DFT results

Task: estimate the transition-state theory on r2SCAN+rVV10 result for the reaction O-H* + MoCl5 → O-MoCl4* + HCl at a full inhibitor layer of acetylacetone (enol) (bound by Hacac + OH* → C5H7O2* + H2O; 3.3 per nm²) on amorphous HfO2 with 6.7 OH per 100 Å² of surface (cell footprint 1.19 nm², gas pressure set to 10 Pa) (remark: not checked against measurements; an electron may have moved between the precursor and the surface; from a constrained structure, not a true saddle; one patch of a glass that a learned potential made; the adsorbed precursor is ionized, so this holds only at about one per cell; with estimated vibrations).
Answer: Arrhenius activation energy of the reaction from the adsorbed state at 400 °C 0.90 eV, log10 A (s⁻¹), reaction from the adsorbed state, 400 °C 10.5 and log10 of the rate constant from the adsorbed state in s⁻¹ at 400 °C 3.8